Calculated properties

Within LDA, the (10-10) surface plane of trigonal intermetallic Nb5Mo4 [P-3m1, #164] (7.8 Å thick film) is found to have a work function φ of 4.12 eV.
Within HSE06, the point defect Li_{Ag} in monoclinic intermetallic La6AuAg [C2/m, #12] (substituted fraction x = 1/4) is found to have a density of states within about 0.4 eV of the Fermi energy of 1.098 states/eV per atom.
The point defect V_{Ag}^{×} (site 1 of 5) in hexagonal intermetallic PdAg15 [P-6m2, #187] (calculated in a cell of 32 atoms) was studied in r2SCAN, where its average outward displacement of the defect's nearest neighbors equals -0.017 Å and its maximum host-atom displacement equals 0.041 Å.
The point defect Re_{In} (site 1 of 2) in c-In2O3 (substituted fraction x = 1/16) was studied in r2SCAN, where its a equals 10.19 Å, its mean distance between the dopant and its 6 nearest neighbours equals 2.054 Å and its relative change in volume per atom equals 0.196 %.
The (110) surface plane of wolframite-type MgMoO4 (10.9 Å thick film) was studied in HSE06, where its conduction band minimum below the vacuum level equals 4.46 eV.
Within HSE06, the point defect V_{K}^{×} (4-fold site) in monoclinic K6Fe2O5 (potassium iron oxide) [Cm, #8] (relative to the pure elements, supercell of 26 atoms) (remark: doubtful: a label or description may not fit the structure that was computed) is found to have a defect formation enthalpy ΔHf of 1.13 eV.
Within LDA, a neutral S vacancy in Mo2SSe2Te [P3m1] (24-atom cell, from the pure elements) (remark: doubtful: it includes the strain energy of another functional's geometry) is found to have a defect formation enthalpy ΔHf of 3.85 eV.
O substituting for F (site 1 of 3) in CaPdF5 [C2/c] (3.33% O) was studied in r2SCAN (remark: doubtful: the cells may be in different spin or electronic states, so their differences needn't come from the stated change), where its mean distance between the dopant and its 3 nearest neighbours equals 2.104 Å and its relative change in volume per atom equals -0.829 %.
Within PBEsol, the point defect Ti_{Zr} (site 1 of 2) in tetragonal ordered Hf0.2Zr0.8N [I4/mmm, #139] (doped with 12.5% titanium) is found to have a density of states within about 0.4 eV of the Fermi energy of 0.336 states/eV per atom.
monoclinic intermetallic Sr4RhAg2 [C2/m, #12] was studied in HSE06, where its density of states within about 0.2 eV of the Fermi energy equals 0.512 states/eV per atom.
Within LDA, the point defect Sn_{Mo} in 2H-MoSe2 [P63/mmc, #194] (substituted fraction x = 1/8) (remark: doubtful: the moment doesn't fit the electron count, so bands are partly filled on this k-mesh) is found to have a calculated widest band gap in the vicinity of the Fermi level of 0.246 eV and a calculated HOMO-LUMO energy gap ΔEHL of 0.000 eV. Experimentally, undoped MoSe2 (2H, P63/mmc) has a band gap of 1.1 eV (indirect).
The point defect C_{N} (site 2 of 8) in trigonal ordered In0.625Ga0.25Al0.125N [P3m1, #156] (substituted fraction x = 1/24) was studied in PBEsol (remark: doubtful), where its total magnetization of the cell equals 0.119 μ_B and its largest atomic spin magnetic moment equals 0.041 μ_B.
SrPtAl6 [P4/mmm] was studied in r2SCAN, where its a equals 4.328 Å, its c lattice constant equals 8.507 Å, its calculated density equals 4.634 g/cm³, its mean NN distance equals 2.668 Å and its average distance d_avg from Sr to the 16 nearest atoms equals 3.457 Å.
The (110) surface plane of cubic intermetallic CoNiCuAl [F-43m, #216] (4.0 Å thick film) was studied in r2SCAN, where its net spin moment equals 0.41 μB per atom.
The point defect Pt_{Bi} (6-fold site) in pilsenite (Bi4Te3) (substituted fraction x = 1/16) was studied in r2SCAN, where its substitution energy E_sub equals 0.96 eV.
Within PBEsol, the point defect Au_{Pd} (12-fold site) in orthorhombic ZrPd7As2 (zirconium palladium arsenide) [Fmmm, #69] (substituted fraction x = 1/21) is found to have a substitution energy E_sub of 0.67 eV.
Within LDA, a neutral S-on-Rh antisite in PdRh2S4 [I41/amd] (28-atom cell, from the pure elements) (remark: doubtful: it includes the strain energy of another functional's geometry) is found to have a defect formation enthalpy ΔHf of 1.40 eV.
Within PBEsol, a neutral Ta-on-Ni antisite in Ta2V3Ni [R-3m] (24-atom cell) is found to have a density of states within about 0.4 eV of the Fermi energy of 0.974 states/eV per atom.
The point defect B_{N} (next to 6 Nb) in hexagonal ZrNb3N4 (zirconium niobium nitride) [P-6m2, #187] (substituted fraction x = 1/16) was studied in PBEsol, where its density of states within about 0.4 eV of the Fermi energy equals 0.331 states/eV per atom.
A neutral Ba interstitial in BaIrRhB2 [I-4m2] (25-atom cell, from the pure elements) was studied in r2SCAN, where its defect formation enthalpy ΔHf equals 4.15 eV.
The point defect Si_{Sn} in antiperovskite Ca3SnO [Pm-3m, #221] (substituted fraction x = 1/8) was studied in HSE06, where its calculated widest band gap in the vicinity of the Fermi level equals 0.410 eV and its calculated HOMO-LUMO energy gap ΔEHL equals 0.410 eV.
A film, in (101) orientation, of Ir3Si (iridium silicide) (thickness ~11 Å, Ru replacing the outermost Ir atoms) was studied in HSE06, where its work function φ equals 4.95 eV.
Within r2SCAN+D4, the point defect V_{Ga}^{×} (next to 3 P and 1 S) in monoclinic In2Ga3P3S3 [Pm, #6] (calculated in a cell of 33 atoms) (remark: doubtful) is found to have a total magnetization of the cell of 0.333 μ_B and a largest atomic spin magnetic moment of 0.148 μ_B.
The point defect In_{Ge} in tetragonal ordered TaVGe0.5Si0.5 [P4mm, #99] (substituted fraction x = 1/4) was studied in HSE06 (remark: doubtful: it includes the strain energy of another functional's geometry), where its substitution energy E_sub equals 2.44 eV.
trigonal Al2GaB3N6 [P31m, #157] was studied in PBEsol, where its mean atomic volume equals 8.3 Å^3/atom.
The point defect Si_{Al} in rhombohedral intermetallic CaScAu4Al2 [R-3m, #166] (substituted fraction x = 1/8) was studied in SOGGA, where its density of states within about 0.4 eV of the Fermi energy equals 0.416 states/eV per atom.
Within r2SCAN, tetragonal intermetallic SrAg3Ga [I4mm, #107] is found to have a density of states within about 0.2 eV of the Fermi energy of 0.446 states/eV per atom.
Within PBEsol, the (010) surface of Mg2Cd3S2Se3 [Cm] (6.3 Å film) is found to have a conduction band minimum below the vacuum level of 3.83 eV.
triclinic B5P2AsSb2 [P1, #1] was studied in PBEsol+D3(BJ), where its CBM effective mass equals 0.28 m_0.
The (11-20) surface of La3P2 [R-3m] (4.1 Å film) was studied in HSE06, where its density of states within about 0.2 eV of the Fermi energy equals 0.913 states/eV per atom.
trigonal intermetallic Ni2AgIn [P-3m1, #164] was studied in HSE06 (remark: doubtful: it includes the strain energy of another functional's geometry), where its formation energy equals 0.11 eV per atom.
Within r2SCAN+D3(BJ), GaS [C2/m] is found to have a mh* (harmonic average over directions) of 0.777 m_0.